Computed values

Q: What does transition-state theory on HSE06-D3(BJ)//r²SCAN+rVV10 with a ωB97M-V cluster correction give for the reaction Si-O-H* + SiH(NMe2)3 → Si-O-SiH(NMe2)2* + HNMe2 (next cycle's ligand exchange; following O-H* + SiCl4 → O-SiCl3* + HCl and then O-SiCl3* + H2O → O-SiCl2(OH)* + HCl and then O-SiCl2(OH)* + H2O → O-SiCl(OH)2* + HCl and then O-SiCl(OH)2* + H2O → O-Si(OH)3* + HCl; the grafted Si is bonded to one O of the surface) on α-cristobalite SiO2(101) surface with 4.9 single silanol groups/nm² (1.63 nm² cell) (remark: r2SCAN+rVV10 missed its lab check on barriers)?
A: The log10(k/s⁻¹) from the adsorbed state at 100 °C is 2.8, the log10(k/s⁻¹) from the adsorbed state at 200 °C is 5.0, the log10(k/s⁻¹) from the adsorbed state at 300 °C is 6.4 and the log10(k/s⁻¹) from the adsorbed state at 400 °C is 7.3.